Within r2SCAN meta-GGA, defect pyrochlore CsW2O6 is found to have a largest atomic moment of 0.23 μB, a magnetisation of 0.08 T, a size of the spin polarisation at Fermi level of 100 % and a lead of parallel spins over the best other order of 11 meV per magnetic atom. tetragonal FeIr2Ga2Al (P4/nmm) was studied in r2SCAN meta-GGA (remark: the magnetic order is undecided), where its largest atomic moment equals 2.65 μB, its magnetisation equals 0.38 T, its size of the spin polarisation at Fermi level equals 12 % and its lead of parallel spins over the best other order equals 3 meV per magnetic atom. Within r2SCAN+rVV10, rhombohedral NaTi5O4 (R3m) (remark: the magnetic order is undecided) is found to have a largest atomic moment of 0.41 μB, a magnetisation of 0.06 T, a size of the spin polarisation at Fermi level of 5 % and a lead of parallel spins over the best other order of 0.0 meV per magnetic atom. Pd4Pt2Au3Bi (P4mm) was studied in r2SCAN+rVV10 (remark: the magnetic order is undecided), where its largest atomic moment equals 0.25 μB, its magnetisation equals 0.03 T, its size of the spin polarisation at Fermi level equals 22 % and its lead of parallel spins over the best other order equals 0.0 meV per magnetic atom. rhombohedral CeBN2 (R-3c) was studied in r2SCAN meta-GGA, where its largest atomic moment equals 0.93 μB, its magnetisation equals 0.23 T and its lead of parallel spins over the best other order equals 3 meV per magnetic atom. Within r2SCAN meta-GGA, orthorhombic Sn2IrO6 (Cmmm) (remark: the magnetic order is undecided) is found to have a largest atomic moment of 0.35 μB, a magnetisation of 0.03 T, a size of the spin polarisation at Fermi level of 28 % and a lead of parallel spins over the best other order of 0.0 meV per magnetic atom. Within r2SCAN meta-GGA, hexagonal InTa6Si6N15 (P-62m) (remark: the magnetic order is undecided) is found to have a largest atomic moment of 0.05 μB, a magnetisation of 0.04 T and a size of the spin polarisation at Fermi level of 66 %. orthorhombic MgNi2O4 (Imma) was studied in r2SCANh, where its largest atomic moment equals 1.65 μB, its magnetisation equals 0.00 T and its lead of parallel spins over the best other order equals -125 meV per magnetic atom. monoclinic Co2Zn2B (C2/m) was studied in DFT-LDA (remark: the magnetic order is undecided), where its largest atomic moment equals 0.52 μB, its magnetisation equals 0.19 T, its size of the spin polarisation at Fermi level equals 24 % and its lead of parallel spins over the best other order equals 0.0 meV per magnetic atom. Within r2SCAN meta-GGA, rhombohedral RbReF6 (R-3) (remark: the magnetic order is undecided) is found to have a largest atomic moment of 0.91 μB, a magnetisation of 0.18 T and a lead of parallel spins over the best other order of 0.0 meV per magnetic atom. monoclinic V2Mo3O12 (C2/c) was studied in r2SCAN+U, where its largest atomic moment equals 1.45 μB, its magnetisation equals 0.00 T and its lead of parallel spins over the best other order equals -3 meV per magnetic atom. tetragonal K3PtO4 (I4/mmm) was studied in r2SCAN meta-GGA, where its largest atomic moment equals 0.85 μB, its magnetisation equals 0.00 T and its lead of parallel spins over the best other order equals -6 meV per magnetic atom. TaVAuC (P-3m1) was studied in r2SCAN meta-GGA, where its largest atomic moment equals 0.59 μB, its magnetisation equals 0.00 T, its size of the spin polarisation at Fermi level equals 0.00 % and its lead of parallel spins over the best other order equals -14.4 meV per magnetic atom. Within r2SCAN+rVV10, BaPdSi (P-6m2) is found to have a largest atomic moment of 0.08 μB, a magnetisation of 0.06 T and a size of the spin polarisation at Fermi level of 7 %. Within r2SCAN+U, monoclinic ScWO5 (C2/c) (remark: the magnetic order is undecided) is found to have a largest atomic moment of 0.81 μB, a magnetisation of 0.10 T and a lead of parallel spins over the best other order of 0.0 meV per magnetic atom. Within r2SCAN meta-GGA, tetragonal Mn2Fe3Sb4 (P42/m) is found to have a largest atomic moment of 3.49 μB, a magnetisation of 0.95 T, a size of the spin polarisation at Fermi level of 42 % and a lead of parallel spins over the best other order of 57.7 meV per magnetic atom.